{"compound": "RbScS2", "space_group": "P63/mmc", "method": "HSE06", "theoretical bandgap energy [eV]": 2.9}